Simulation summary

When SrZnIn (space group P63/mmc) is calculated with r2SCAN, the formation enthalpy is -0.4 eV per atom.

When Au1 Br2 Ga1 I2 (space group #1) is calculated with HSE06, the calculated E_g^dir is 3.44 eV, the bandgap calculated with spin–orbit coupling (SOC) is 3.26 eV and the calculated minimum direct band gap with spin-orbit coupling is 3.39 eV.

When Hf1 In3 Ti4 (space group #123) is calculated with r2SCAN, the formation enthalpy is -0.2 eV per atom.

When As1 Ca1 O6 Ta1 (space group #163) is calculated with r2SCAN, the bulk modulus is 120 GPa.

When RbCeIn2Cl6 (space group R3) is calculated with r²SCAN+U shifted to the HSE06 gap, the refractive index perpendicular to the c axis at 589 nm is 1.72 and the n (E ∥ c, λ = 589 nm) is 1.71.

We ran r²SCAN+rVV10 on Ba1 Ga1 La1 S4 (space group #11) and found that its m_h* along b is 0.26 m_e, its hole effective mass at 7° from the a axis is 2.8 m_e and its m_h at 7° to the (001) plane normal is 5.5 m_e.

When K2 O7 Pu1 Ta2 (space group #139) is calculated with r²SCAN+U, the mean atomic volume is 14 A^3/atom.

We ran r2SCAN on K1 Nd1 O8 S2 (space group #2) and found that its O 2p PDOS per atom integrated over occupied states is 4.9 and its occupied O 2p band center relative to the valence band maximum is -2.64 eV.

We ran r2SCAN on Ba2Pt6GaGe (space group R-3m) and found that its imaginary part of the dielectric constant due to interband transitions at 3 eV is 12 and its imaginary part of the dielectric constant due to interband transitions at 5 eV is 5.4.

When Au1 In1 La3 Mg2 Pt2 (space group #38) is calculated with r2SCAN, the unscreened Drude plasma energy is 3.15 eV, the minimum Drude plasma frequency over polarization directions is 2.31 eV, the position of the lowest plasmon resonance is 11.95 eV, the plasmonic quality factor −ε_1/ε_2 at 633 nm is 0.24, the solar absorptance of an opaque sample is 41 % and the fraction of daylight transmitted by a 10-nm-thick film is 28 %.

When CaMgPtSn (space group Amm2) is calculated with HSE06, the calculated band gap is 0.0 eV.

We ran r2SCAN on CaMgGa (space group Pmmn) and found that its elastic modulus c11 is 46.8 GPa, its elastic modulus c12 is 35.8 GPa, its elastic modulus c13 is 30.5 GPa, its elastic modulus c22 is 68.5 GPa, its elastic modulus c23 is 26.1 GPa and its elastic modulus c33 is 72.5 GPa.